Compound; Space group; Theory; Remark; Result
CuCdGaS₃; Cc, No. 9; a search for surface states (r²SCAN+rVV10); may differ on a face or cut of like energy; semilocal-DFT surface bandgap 0.78 eV
CsCd₄As₃; P4/mmm, No. 123; a fit to the RPA's screening (on r²SCAN's bands); -; screening parameter μ 1.18 Å⁻¹